Compound & Symmetry & Functional & Result \\
\hline
Ca$_{4}$PdAu$_{3}$ & #25 & r2SCAN meta-GGA & small-sphere absorption in water over the 400–700 nm range 30 μm²/μm³; small-sphere absorption in water over the 700–1350 nm range 8.5 μm²/μm³ \\
Sr4Zn3F14 & P-62m & r²SCAN with spin–orbit coupling & VB spin splitting 0.00 meV; SOC-induced conduction-band spin splitting 0.00 meV \\
CuAu-ordered InGaP2 & P-4m2 & r2SCAN meta-GGA & bulk elastic modulus 77 GPa \\
Ir$_{5}$ZnGa$_{4}$ & #123 & r2SCAN meta-GGA & Ir–Ga nearest-neighbor distance 2.56 angstrom; Ir–Zn nearest-neighbor distance 2.63 angstrom \\
Mg$_{3}$Pt$_{2}$ & #12 & r2SCAN meta-GGA & mean Bader basin volume V$_{Bader}$ of Mg 5.6 Å^3; mean Bader basin volume V$_{Bader}$ of Pt 32.1 Å^3 \\
TiPd6Au5 & Cmmm & r2SCAN meta-GGA & calculated band-gap energy 0.00 eV \\
Fe$_{2}$MnGa & #71 & r2SCAN meta-GGA & magnetic moment at the Fe site 2.75 μB; magnetic moment at the Mn site 3.32 μB; magnetic moment at the Ga site -0.13 μB \\
NpAm$_{2}$N$_{4}$ & #55 & r2SCAN meta-GGA & Fermi-level density of states g(E$_{F}$) in the presence of SOC 1.16 per eV per atom \\